Simulation summary

AlB2-type Ga₂Ba, r²SCAN geometry
functional: r2SCAN with spin–orbit coupling
Fermi velocity averaged over the Fermi surface: 4.54 ×10⁵ m/s

cadmium molybdenum sulfide CdMo₆S₈ (R3̄), r²SCAN geometry
functional: HSE06
Fermi velocity averaged over the Fermi surface: 2.33 ×10⁵ m/s

D024 Pd₃Zr (P6₃/mmc), r²SCAN geometry
functional: r2SCAN with spin–orbit coupling
Fermi velocity averaged over the Fermi surface: 5.90 ×10⁵ m/s

Zr-Au compound ZrAu₃ (Pmmn), structure optimized with r2SCAN, axes chosen so that b > c > a
functional: LAK
Fermi velocity averaged over the Fermi surface: 5.40 ×10⁵ m/s

lanthanum nickel germanide LaNi₂Ge₂ (I4/mmm), r²SCAN geometry
functional: PBEsol
Fermi velocity averaged over the Fermi surface: 4.61 ×10⁵ m/s

calcium gallium nitride CaGaN (P4/nmm), r²SCAN geometry
functional: HSE06
Fermi velocity averaged over the Fermi surface: 10.6 ×10⁵ m/s

Ca-Pt compound CaPt₅ (P6/mmm), r²SCAN geometry
functional: r2SCAN with spin–orbit coupling
Fermi velocity averaged over the Fermi surface: 5.51 ×10⁵ m/s

CoPtO2 (R-3m), r2SCAN structure
functional: r2SCAN with spin–orbit coupling
Fermi velocity averaged over the Fermi surface: 9.79 ×10⁵ m/s